Rb2LiAuH6 (I4/mmm); PET-OMat-S (machine-learned potential); volume: 16.6 Å³ per atom
CoNi2In3 (P4/mmm); r2SCAN; density of states within about 0.2 eV of the Fermi level: 0.440 states/eV per atom; spin polarisation near the Fermi level: -22.79 %; shear modulus (Hill average): 51.57 GPa; Young's modulus (Hill average): 136.1 GPa; elastic constant C11: 161.6 GPa; elastic constant C12: 111.9 GPa
ReFe (Pmma); PBEsol; formation energy: -0.08 eV per atom
Ag8Li (P-3m1); r2SCAN; density: 9.413 g/cm³; mean distance to the nearest neighbour: 2.852 Å; lattice constant a: 2.906 Å; lattice constant c: 20.99 Å; mean distance from the Li site to its 12 nearest neighbours: 2.839 Å